DFT results

Crystal	Space group	System	Theory	Remark	Result
HgZnSe2	R3m	-	r2SCAN+D3(BJ)-ATM	-	V/N 25.7 Å3/atom
PbMn2O6	P-31m	-	SevenNet-l3i5 (machine-learned potential)	not the ground state	bulk modulus B0 121 GPa
MgMoN2	P63/mmc	+1.5% biaxial strain in the (10-10) plane	GGA-PBEsol	-	softest optical mode frequency at q = 0 (negative if unstable) 112.7 cm⁻¹; average electronic part of the relative permittivity 11.57; static refractive index n(0) averaged over directions 3.401
zircon-type ScPO4	I41/amd	-	PET-OMAD-S (machine-learned potential)	-	Tr(κL)/3 at 300 K 16.26 W/(m K); 300 K lattice thermal conductivity (LTC) transverse to the c axis 13.02 W/(m K); c-axis κ_lat at 300 K 22.75 W/(m K); mean κ_lat of the monoisotopic crystal at T = 300 K 16.29 W/(m K)
Bi2O2Te	I4/mmm	+0.8% biaxial strain in the (110) plane	HSE06	-	calculated smallest valence-to-conduction band gap at the same k-point 1.625 eV; E_strained − E_unstrained 1.263 meV/atom; mean in-plane stress σ∥ (positive = tensile) 1.226 GPa
MgLaCu2Zn2	P-3m1	-	r²SCAN	-	softest optical mode frequency at q = 0 (negative if unstable) 61.84 cm⁻¹
TeSe2	R-3m	+1.5% uniaxial strain along [1-100]	LDA	-	calculated band gap 0.00 eV
rock-salt InP	Fm-3m	-2.25% uniaxial strain along [111], other dimensions held	M06-SX	-	average DOS within approximately ±0.2 eV of the Fermi level 0.359 states/eV per atom; average band velocity magnitude at EF 8.637 10⁵ m/s; E_strained − E_unstrained 5.301 meV/atom; uniaxial stress σ (positive in tension) -3.216 GPa
Hf2N2Se	Immm	-	MACE-MPA-0 (machine-learned potential)	without LO-TO splitting	highest Γ-point phonon frequency 515 cm⁻¹
La2PbTiO6	R-3	-	MS0	doubtful	average electron effective mass 2.74 mₑ
NaAlSnTe4	I-4	-	GGA-PBEsol	doubtful	harmonic mean of the directional hole effective masses 1.054 mₑ
stannite Cu2CdSnS4	I-42m	+3.6% uniaxial strain along [100], other dimensions held	PET-MAD-S 1.6 (machine-learned potential)	-	E_strained − E_unstrained 7.119 meV/atom; uniaxial stress σ (positive in tension) 2.945 GPa